SSe₅W₃, nanosheet by r2SCAN meta-GGA (remark: doubtful: it includes the strain energy of another functional's geometry) -> mixing energy relative to isostructural WSe₂ and WS₂ sheets 0.584 meV/atom
SSeW, nanosheet by GFN1-xTB (tight binding) (remark: doubtful: the cell and its end members may not have kept one structure) -> mixing energy relative to isostructural WSe₂ and WS₂ sheets -7.07 meV/atom